Bi2S3O12 (No. 15) was studied in HISS, where its computed widest band gap in the vicinity of the Fermi level equals 6.982 eV and its computed highest occupied to lowest unoccupied eigenvalue gap equals 6.982 eV.